Computed values

Formula; Space group; Theory; Remark; Result; measured
Gd2TiAlO6; Fm-3m; GGA-PBEsol; -; "density 7.429 g/cm³; mean distance to the nearest neighbour 2.025 Å; lattice constant a 7.571 Å; mean distance from the Gd site to its 12 nearest neighbours 2.677 Å"; -
tetragonal Cu₃Zn₂S₅; I4/mmm, tetragonal; GGA-PBEsol; -; "density 5.472 g/cm³; mean distance to the nearest neighbour 2.413 Å; lattice constant a 3.462 Å; lattice constant c 24.39 Å; mean distance from the Cu site to its 6 nearest neighbours 2.439 Å"; -
orthorhombic TaW; Cmmm, orthorhombic; GGA-PBEsol; -; "density 18.36 g/cm³; mean distance to the nearest neighbour 2.764 Å; lattice constant a 3.204 Å; lattice constant b 4.571 Å; lattice constant c 4.505 Å; mean distance from the W site to its 8 nearest neighbours 2.778 Å"; -
rhombohedral HgZn₄Se₃Te₂; R3m, rhombohedral; GGA-PBEsol; -; "density 6.155 g/cm³; mean distance to the nearest neighbour 2.511 Å; lattice constant a 4.161 Å; lattice constant c 51.50 Å; mean distance from the Hg site to its 4 nearest neighbours 2.749 Å"; -
tetragonal MnNi₃; P4/mmm, tetragonal; GGA-PBEsol; -; "density 8.868 g/cm³; mean distance to the nearest neighbour 2.421 Å; lattice constant a 2.913 Å; lattice constant c 5.098 Å; mean distance from the Ni site to its 8 nearest neighbours 2.422 Å"; -
CuAu-ordered AgInSe₂; -; GGA-PBEsol; -; "density 5.792 g/cm³; mean distance to the nearest neighbour 2.602 Å; lattice constant a 4.211 Å; lattice constant c 6.154 Å; mean distance from the Ag site to its 4 nearest neighbours 2.597 Å"; AgInSe2 (chalcopyrite, I-42d): density = 5.8 g/cm³
hexagonal NbC₂; P6/mmm, hexagonal; GGA-PBEsol; -; "density 7.445 g/cm³; mean distance to the nearest neighbour 1.992 Å; lattice constant a 3.120 Å; lattice constant c 3.094 Å; mean distance from the C site to its 3 nearest neighbours 1.801 Å"; -
tetragonal TaCo₂Al; P4/mmm, tetragonal; GGA-PBEsol; -; "density 10.57 g/cm³; mean distance to the nearest neighbour 2.552 Å; lattice constant a 4.161 Å; lattice constant c 2.955 Å; mean distance from the Ta site to its 8 nearest neighbours 2.552 Å"; -
tetragonal EuPd₂As₂; P4/mmm, tetragonal; GGA-PBE; -; "density 8.589 g/cm³; mean distance to the nearest neighbour 2.717 Å; lattice constant a 4.247 Å; lattice constant c 5.517 Å; mean distance from the Eu site to its 16 nearest neighbours 3.376 Å"; -
PbTe; Pm-3m; GGA-PBE; -; "density 8.723 g/cm³; mean distance to the nearest neighbour 3.459 Å; lattice constant a 3.994 Å; mean distance from the Pb site to its 8 nearest neighbours 3.459 Å"; PbTe (altaite, Fm-3m): density = 8.164 g/cm³ (293 K)
cubic ZrIr₄Al; F4̄3m, cubic; LDA; -; "density 15.53 g/cm³; mean distance to the nearest neighbour 2.698 Å; lattice constant a 7.240 Å; mean distance from the Al site to its 16 nearest neighbours 3.034 Å"; -
orthorhombic TaW₇; Cmmm, orthorhombic; r²SCAN; -; "density 18.91 g/cm³; mean distance to the nearest neighbour 2.738 Å; lattice constant a 3.179 Å; lattice constant b 4.505 Å; lattice constant c 18.00 Å; mean distance from the Ta site to its 8 nearest neighbours 2.782 Å"; -
trigonal Mo₄Cr₂CN; P3̄m1, trigonal; GGA-PBE; doubtful; "density 8.455 g/cm³; mean distance to the nearest neighbour 2.248 Å; lattice constant a 2.969 Å; lattice constant c 13.22 Å; mean distance from the Mo site to its 3 nearest neighbours 2.104 Å"; -
orthorhombic FeS; Pnma, orthorhombic; GGA-PBE; -; "density 6.096 g/cm³; mean distance to the nearest neighbour 2.222 Å; lattice constant a 5.179 Å; lattice constant b 3.320 Å; lattice constant c 5.570 Å; shortest distance from Fe to another atom 2.222 Å"; FeS (α, P-62c): density = 4.74 g/cm³
rhombohedral Ni₃O₂; R3̄m, rhombohedral; GGA-PBEsol; -; "density 6.405 g/cm³; mean distance to the nearest neighbour 1.768 Å; lattice constant a 5.732 Å; lattice constant c 5.687 Å; mean distance from the O site to its 6 nearest neighbours 2.313 Å"; -
trigonal Mo₂Sn₂S₇Se; P3m1, trigonal; PBE+D3(BJ); -; "density 5.131 g/cm³; mean distance to the nearest neighbour 2.514 Å; lattice constant a 3.373 Å; mean distance from the Sn site to its 6 nearest neighbours 2.584 Å"; -
monoclinic HfZrSe₄; Pc, monoclinic; GGA-PBEsol; -; "density 7.206 g/cm³; mean distance to the nearest neighbour 2.647 Å; lattice constant a 6.262 Å; lattice constant b 6.659 Å; lattice constant c 6.537 Å; β of the conventional cell 98.10 °"; -
CrNbO4; I41md; GGA-PBE; -; "density 5.229 g/cm³; mean distance to the nearest neighbour 1.946 Å; lattice constant a 6.643 Å; lattice constant c 6.013 Å; mean distance from the Cr site to its 6 nearest neighbours 2.000 Å"; -
MnFePtNi5; Pmm2; GGA-PBEsol; -; "density 10.92 g/cm³; mean distance to the nearest neighbour 2.481 Å; lattice constant a 3.576 Å; lattice constant b 3.577 Å; lattice constant c 7.127 Å; mean distance from the Pt site to its 12 nearest neighbours 2.560 Å"; -
monoclinic SnO₂; C2/c, monoclinic; GGA-PBE; -; "density 4.962 g/cm³; mean distance to the nearest neighbour 1.978 Å; lattice constant a 10.01 Å; lattice constant b 5.585 Å; lattice constant c 7.411 Å; β of the conventional cell 103.2 °"; SnO2 (cassiterite, P42/mnm): density = 7.02 g/cm³ (specific gravity)
Au3AlGa2S3Se3; Cm; r2SCAN+D3(BJ); -; "density 6.781 g/cm³; mean distance to the nearest neighbour 2.377 Å; lattice constant a 5.998 Å; lattice constant b 10.55 Å; lattice constant c 8.600 Å; β of the conventional cell 101.0 °"; -
rutile HfO₂; -; GGA-PBEsol; -; "density 9.444 g/cm³; mean distance to the nearest neighbour 2.076 Å; lattice constant a 4.811 Å; lattice constant c 3.198 Å; shortest distance from Hf to another atom 2.076 Å"; HfO2 (phase not stated): density = 10.108 g/cm³ (X-ray diffraction)
monoclinic HfZrO₄; P2₁/c, monoclinic; GGA-PBE; -; "density 7.168 g/cm³; mean distance to the nearest neighbour 2.097 Å; lattice constant a 5.861 Å; lattice constant b 4.882 Å; lattice constant c 5.859 Å; β of the conventional cell 112.7 °"; -
trigonal ScGa₄BN₆; P3m1, trigonal; GGA-PBEsol; -; "density 5.290 g/cm³; mean distance to the nearest neighbour 1.862 Å; lattice constant a 3.141 Å; lattice constant c 15.38 Å; mean distance from the Sc site to its 4 nearest neighbours 2.032 Å"; -